Calculated properties

## Cd₂HgZnTe₃S (Pmm2)
GGA-PBEsol results
bulk modulus: 46 GPa

## Mn₂FeHf₃Sb₆ (P3̄1m)
SevenNet-0 (machine-learned potential) results
bulk modulus: 70 GPa

## Al₃InSe₄ (Pm3̄m)
GGA-PBEsol results
bulk modulus: 68 GPa

## ScTiCu₂ (Pmma)
SevenNet-l3i5 (machine-learned potential) results
remark: doubtful
bulk modulus: 112 GPa

## ZrRuCu₂ (P4/mmm)
PET-OMat-S (machine-learned potential) results
bulk modulus: 169 GPa

## Y₂AgO₂ (I4/mmm)
MACE-MPA-0 (machine-learned potential) results
bulk modulus: 73 GPa

## Ba₃SrCa₂S₆ (Cm)
GGA-PBEsol results
bulk modulus: 51 GPa

## In₂AlGaTe₄ (P1)
GGA-PBEsol results
bulk modulus: 23 GPa

## BeZnTe2 (I-42d)
HISS results
bulk modulus: 57 GPa

## Tl₂MoO₂S₂ (C2/c)
GGA-PBEsol results
bulk modulus: 17 GPa

## Ba₂MgS₃ (P3̄m1)
PET-MAD-S 1.6 (machine-learned potential) results
bulk modulus: 53 GPa

## CaN6 (P21/m)
PET-OMat-S (machine-learned potential) results
remark: doubtful: the cell is unstable against strain in DFT
bulk modulus: 20 GPa
expt.: CaN6 (Fddd): bulk modulus 31 GPa

## TaPt (P4/mmm)
PET-OMAD-S (machine-learned potential) results
bulk modulus: 236 GPa

## Rb2Mg2PSb (P4mm)
PET-MAD-S 1.6 (machine-learned potential) results
bulk modulus: 25 GPa

## Ba₂SrAs₂ (P3̄m1)
N12 results
bulk modulus: 31 GPa

## Ti₄SnS₅Se₅ (P3m1)
rVV10 results
bulk modulus: 38 GPa